| Compound | Space group | Case | Method | Remark | Result |
|---|---|---|---|---|---|
| BiSb3O6 | Pc | - | r²SCAN+D3(BJ) | - | harmonic average of the effective mass of holes over crystal directions 1.013 mₑ |
| CsLiTeO4 | F-43m | - | hybrid DFT (HSE06) | - | calculated smallest direct gap 4.856 eV |
| La2Ru2GeSi | P4mm | - | DFT (r2SCAN) | without LO-TO splitting | maximum zone-center phonon frequency (no LO-TO splitting) 338 cm^-1 |
| BiTeS | C2/m | +2.4% uniaxial strain along [010] | DFT-PBEsol | - | ⟨ε⊥⟩ -0.775 % |
| Li2AcBS4 | I-42m | - | PBEsol+SOC | doubtful: it includes the strain energy of another functional's geometry | formation energy from the elements -1.37 eV per atom |
| Ba2CN2Br2 | C2/m | -1% biaxial strain in the (001) plane | hybrid DFT (HSE06) | - | calculated band gap 5.03 eV |
| Ba2ScZrO6 | Fm-3m | - | MACE-MPA-0 (machine-learned potential) | without LO-TO splitting | maximum zone-center phonon frequency (no LO-TO splitting) 702 cm^-1 |
| Na3BrI2 | I4/mmm | - | DFT (r2SCAN) | - | calculated band gap 4.45 eV |
| YHfRu2 | P4/mmm | - | DFT (r2SCAN) | - | V/N 18.1 Å³ per atom |
| RuAl2 | P4/mmm | - | hybrid DFT (HSE06) | - | formation energy from the elements -0.65 eV per atom |
| cubic perovskite BaCrO3 | Pm-3m | - | DFT (r2SCAN) | not the ground state | calculated density 6.560 g/cm³; ⟨dNN⟩ 2.120 angstrom; cell parameter a 3.916 angstrom; average nearest-neighbor distance at the 6-coordinate Cr site 1.958 angstrom |
| CoPd5 | P-62m | +0.75% biaxial strain in the (10-10) plane | DFT-PBEsol | without LO-TO splitting | maximum zone-center phonon frequency (no LO-TO splitting) 226 cm^-1 |
| RuRh3 | P-6m2 | - | DFT-PBEsol | - | mean density of states in a window of roughly ±0.2 eV centred on EF 1.350 states/eV per atom; avg. Fermi velocity vF 4.021 10⁵ m/s; Voigt–Reuss–Hill shear modulus 132.3 GPa; Young's modulus (Voigt–Reuss–Hill average) 346.8 GPa; elastic stiffness coefficient c11 528.8 GPa; elastic stiffness coefficient c12 190.2 GPa |
| TiTaInC | P63mc | on the lattice of TiVInC | DFT-PBEsol | - | mean density of states in a window of roughly ±0.2 eV centred on EF 0.303 states/eV per atom |
| Ga4PAs3 | R3m | - | PET-MAD-S 1.6 (machine-learned potential) | - | formation energy from the elements -0.46 eV per atom |
| Cd2Be3S2Te3 | R3m | - | DFT-PBEsol | - | lowest optical-branch frequency at the BZ center (negative for an imaginary mode) 26.95 cm^-1 |
| LaAg2Ga2 | I4/mmm | - | r²SCAN+SOC | - | mean density of states in a window of roughly ±0.2 eV centred on EF 0.499 states/eV per atom |
| Ru2AlGa | P4/mmm | - | r²SCAN+rVV10 | - | V/N 13.3 Å³ per atom |
| ZnCrF6 | R-3 | - | hybrid DFT (HSE06) | - | formation energy from the elements -2.57 eV per atom |
| Ti2Sn | P6_3/mmc | -3% biaxial strain in the (0001) plane | DFT (r2SCAN) | - | lowest optical-branch frequency at the BZ center (negative for an imaginary mode) 31.50 cm^-1 |
| Fr2MoOI5 | I4mm | -3% uniaxial strain along [110] | hybrid DFT (HSE06) | not the ground state | calculated band gap 1.63 eV |
| Nb2Hf2GeSi | P4mm | on the lattice of Nb2Ti2GeSi | DFT (LDA) | - | mean density of states in a window of roughly ±0.2 eV centred on EF 0.524 states/eV per atom |
| MgZnSe2 | R3m | +3% biaxial strain in the (0001) plane, other dimensions held | optPBE-vdW | - | energy relative to the unstrained structure 15.25 meV per atom; average in-plane stress (σxx + σyy)/2 (tensile > 0) 3.077 GPa |
| CaZnAg4 | F-43m | - | DFT (LDA) | - | mean density of states in a window of roughly ±0.2 eV centred on EF 0.525 states/eV per atom |
| CdHg2Zn2Se5 | R3m | +2.4% biaxial strain in the (0001) plane | Stillinger-Weber (force field) | without LO-TO splitting | maximum zone-center phonon frequency (no LO-TO splitting) 308 cm^-1 |
| Co2Al2Ge | P-3m1 | - | TM | - | formation energy from the elements -0.41 eV per atom |
| LaVO4 | P4/nbm | at 1.5 GPa | DFT (r2SCAN) | - | lowest optical-branch frequency at the BZ center (negative for an imaginary mode) 91.95 cm^-1; average high-frequency dielectric constant 4.633; long-wavelength index of refraction (isotropic average) 2.152; ne − no 0.094 |
| SrPt2Zn3 | P6/mmm | - | TM | - | V/N 18.0 Å³ per atom |
| SrAu2MgGe | Imm2 | - | r²SCAN+SOC | - | mean density of states in a window of roughly ±0.2 eV centred on EF 0.446 states/eV per atom |
| BaNiF6 | R-3m | -1% uniaxial strain along [1-100] | optB88-vdW | - | V/N 13.6 Å³ per atom |
| Ca8N2P2TeSe | Amm2 | - | DFT (LDA) | - | average electron effective mass 0.30 mₑ |
| NiCu4 | I4/m | +1.2% biaxial strain in the (001) plane | PET-OMAD-S (machine-learned potential) | - | lowest optical-branch frequency at the BZ center (negative for an imaginary mode) 162.3 cm^-1 |